Calculated properties

| Compound | Symmetry | Theory | Calculated band-gap energy [eV] |
|---|---|---|---|
| LiFeWO₄Cl | P2₁/m | HSE | 3.44 |